DFT results

* Nb2VZn in P4/mmm: r²SCAN reflectance (450 nm) 55 %, reflectance (550 nm) 55 %, reflectance (633 nm) 59 %, reflectance (650 nm) 59 %
* hexagonal KPbP in No. 186: r2SCAN+rVV10 field gradient Vzz (P) -3.54 ×10²¹ V/m², field gradient's asymmetry (P) 0.00